First-principles data

ordered Al2Sn0.5Si0.5Te (I-4, tetragonal), biaxially strained by +1% in the (001) plane
functional: DFT (PBEsol)
computed band gap: 0.9 eV

Eu1 In2 (Imma, orthorhombic)
functional: DFT (PBEsol)
computed band gap: 0.0 eV

CI4 (I-42m), +0.8% uniaxial strain along [110]
functional: B3LYP
computed band gap: 2.4 eV

ordered GaTe0.5S0.5 (P-3m1, trigonal), -1.6% [1-100] uniaxial strain
functional: rev-vdW-DF2
computed band gap: 0.0 eV

Sc3AlN4 (C2/m)
functional: HSE06 hybrid DFT
computed band gap: 1.3 eV

Hg1 I2 (C2/m, monoclinic), at the lattice parameters of CdI2
functional: HISS
computed band gap: 2.1 eV
measured: unstrained Hg1 I2 (P42/nmc): band gap = 2.15 eV (298 K)

La3 Ni2 S6 (I4/mmm, tetragonal), biaxially strained by +2.4% in the (001) plane
functional: DFT (PBEsol)
computed band gap: 0.0 eV

O4 V2 Zn1 (I41/amd, tetragonal), biaxially strained by +3% in the (001) plane
functional: PBEsol+DMFT
computed band gap: 0.0 eV

Au1 Hf2 Pt3 Zr2 (Amm2, orthorhombic)
functional: r2SCAN meta-GGA
computed band gap: 0.0 eV

Pt4 Ru5 (I4/mmm, tetragonal), +1% [110] uniaxial strain
functional: HSE06 hybrid DFT
computed band gap: 0.0 eV

Ta3Ru2 (R-3m), on the lattice of Mo3Ru2
functional: MS-B86bl
computed band gap: 0.0 eV

Na2MnF6 (P-31m), spins ferromagnetic
functional: DFT (PBEsol)
computed band gap: 2.4 eV